Crystal & Symmetry & Theory & Result \\
\hline
orthorhombic IrPW & #62 & r²SCAN & solar absorptance of an opaque sample 46 %; light transmittance τ$_v$ of a 10 nm layer 15 %; width of the hyperbolic frequency range 0.00 eV; average imaginary part of the interband relative permittivity (800–2500 nm) 21 \\
rhombohedral Pt$_8$Y$_3$Zn & #160 & r²SCAN & yttrium 4d occupation number per atom 2.1; barycentre of the filled part of the Y 4d band referenced to the Fermi energy -3.23 eV; platinum 5d occupation number per atom 9.0; barycentre of the filled part of the Pt 5d band referenced to the Fermi energy -3.59 eV; zinc 3d occupation number per atom 10; barycentre of the filled part of the Zn 3d band referenced to the Fermi energy -7.49 eV \\
tetragonal AsLaNiRhSb & #129 & r²SCAN & unsigned on-site spin magnetic moment (Rh, w/ SOC) 0.28 μB; total m$_s$ (with SOC) 0.28 μB per formula unit \\
tetragonal FeMgO$_4$Ti & #76 & r2SCAN+U shifted to the HSE06 gap & ordinary-ray index of refraction at a wavelength of 589 nm 2.20; n$_c$(589 nm) 2.21 \\
tetragonal C$_7$H$_5$FN$_3$S$_4$ & #113 & r2SCAN+rVV10 & ΔE$_f$ -0.01 eV per atom \\
CrNi7 & P-6m2 & r²SCAN & mean Bader basin volume V$_{Bader}$ of Cr 9.8 Å³; mean Bader basin volume V$_{Bader}$ of Ni 11.0 Å³ \\
rhombohedral InMg$_3$Sc$_4$ & #166 & r²SCAN & ε$_2$^inter(0.5 eV) 32; ε$_2$^inter(0.75 eV) 22; ε$_2$^inter(1 eV) 21; ε$_2$^inter(1.25 eV) 26; ε$_2$^inter(1.5 eV) 27; ε$_2$^inter(2 eV) 16 \\
tetragonal Al$_2$CuNaSe$_4$ & #121 & r²SCAN & shortest Al–Se bond length 2.42 angstrom; shortest Cu–Se bond length 2.46 angstrom; shortest Na–Se bond length 2.71 angstrom \\
tetragonal Mg$_3$Sc$_5$ & #123 & r²SCAN & interstitial electron count per f.u. 0.98 \\
tetragonal BaCaS$_2$ & #129 & r2SCAN+rVV10 & barium 5p occupation number per atom 6.0; occupied Ba 5p band center relative to the valence band maximum -11.37 eV; sulfur 3p occupation number per atom 5.5; occupied S 3p band center relative to the valence band maximum -1.03 eV \\
trigonal Am$_6$Ge$_2$MnS$_{14}$ & #143 & r²SCAN & shortest Ge–S bond length 2.18 angstrom; shortest Mn–S bond length 2.47 angstrom; shortest Am–S bond length 2.76 angstrom \\
CuZn2MnSe4 & I-42m & r²SCAN & magnetic moment per atom 0.50 Bohr magnetons per atom \\
SrAg4Ge2 & Cmmm & r²SCAN & silver 4d occupation number per atom 9.8; barycentre of the filled part of the Ag 4d band referenced to the Fermi energy -4.91 eV; germanium 4s occupation number per atom 1.6; barycentre of the filled part of the Ge 4s band referenced to the Fermi energy -8.66 eV; germanium 4p occupation number per atom 3.4; barycentre of the filled part of the Ge 4p band referenced to the Fermi energy -2.81 eV \\
monoclinic Hg$_2$O$_7$Te$_2$ & #15 & HSE & calculated smallest direct gap 3.09 eV; calculated energy gap including spin-orbit interaction 3.05 eV; calculated spin-orbit-corrected direct band-gap energy 3.05 eV \\
orthorhombic MnO$_5$Ta & #62 & r2SCAN+U & avg. spin mag. moment per Mn (own + induced) 2 μB \\
orthorhombic K$_2$O$_6$PSb & #62 & r2SCAN shifted to the HSE06 gap & optical absorption edge at 1 μm⁻¹ (direct transitions only) 5.02 eV; calculated onset energy in excess of the band gap E$_g$ 0.40 eV; optical absorption edge at 10 μm⁻¹ (direct transitions only) 6.33 eV; coefficient of direct absorption for 589 nm light 0.00 per μm; photovoltaic efficiency limit of a 0.5 μm film from direct optical transitions 0.0 % \\
tetragonal CuHf & #99 & r²SCAN & calculated energy band gap 0.00 eV \\
cubic magnesium sulfate & #216 & r2SCAN + spin-orbit coupling & valence-band spin splitting 0.00 meV; conduction-electron spin splitting 0.00 meV \\
trigonal zinc ferrite & #156 & r2SCAN+U & zinc 3d occupation number per atom 9.9; occupied Zn 3d band center relative to the valence band maximum -4.74 eV; iron 3d occupation number per atom 5.6; occupied Fe 3d band center relative to the valence band maximum -5.97 eV; oxygen 2p occupation number per atom 5.2; occupied O 2p band center relative to the valence band maximum -3.21 eV \\
Ba4Co2S4I5 & I4/m & r2SCAN+rVV10 & ΔE$_f$ -1.70 eV per atom \\
Hf2Te & C2/m & r²SCAN & V/N 24.1 Å³/atom \\
CaMg4Pd5 & P4/mmm & r²SCAN & R at λ = 450 nm 55 %; R at λ = 550 nm 65 %; R at λ = 633 nm 70 %; R at λ = 650 nm 70 % \\
tetragonal CaPt$_2$Ti & #123 & r²SCAN & ε$_2$^inter(0.5 eV) 24; ε$_2$^inter(0.75 eV) 47; ε$_2$^inter(1 eV) 48; ε$_2$^inter(1.25 eV) 23; ε$_2$^inter(1.5 eV) 13; ε$_2$^inter(2 eV) 18 \\
trigonal Br$_2$CeGa$_2$Y & #156 & r2SCAN+rVV10 & nearest-neighbour Ga–Ga distance 2.49 angstrom; shortest Y–Ga bond length 2.95 angstrom; shortest Y–Br bond length 2.96 angstrom; shortest Ce–Ga bond length 3.01 angstrom; shortest Ce–Br bond length 3.04 angstrom \\